DFT results

formula & symmetry & case & functional & remark & result \\
\hline
anatase TiO2 & I41/amd & Y on Ti's site next to interstitial H, in its lowest form at each charge & DFT-HSE06 & not checked against measurements & defect relaxation volume for q = 0 17.0 Å3; slope of the defect formation energy versus biaxial strain in the (001) plane (tensile positive) for charge state 0 -220 meV/%; rate of change of the formation energy with uniaxial-stress tensile strain along [100], q = 0, lowest value over orientations -131 meV/%; strain derivative of the defect formation energy for uniaxial stress along [100] (tensile strain positive), charge state 0, maximum over defect orientations -44 meV/% \\
freestanding (110)-oriented monoclinic Hf$_{0.5}$Zr$_{0.5}$O$_2$ (P21/c) thin film with a thickness of 8 cation layers & - & Hf planes alternating with Zr planes, no capping or adsorbates & LDA on r2SCAN+rVV10 geometries & not checked against measurements & surface energy σ (mean of both faces) 1.64 J m-2; energy difference E − E$_m$ (m: bulk monoclinic P21/c phase) 488.7 meV per cation; bulk energy of the parent phase with respect to monoclinic P21/c bulk 0.3 meV per cation; absolute electrostatic potential energy difference between the vacuum regions on either side of the slab 0.02 eV \\